DFT results

crystal & symmetry & case & method & result \\
\hline
ordered CdS$_{0.2}$Se$_{0.2}$Te$_{0.6}$ & No. 8 & (010) facet, 4.4 Å thick film & HISS & calculated lowest direct band-gap energy E$_{dir}$ 3.121 eV \\
RhAs (rhodium monoarsenide) & - & thin film exposing the (100) face, around 11 angstroms thick, outermost arsenic swapped out for antimony & LDA & DOS near E$_F$ (about ±0.2 eV) 0.653 states/eV per atom \\